crystal; space group; functional; ΔHf [eV/atom]
rhombohedral CoAuS2; R-3m; r2SCAN meta-GGA; -0.4
orthorhombic NaLiB4O7; Fdd2; r2SCAN meta-GGA; -2.6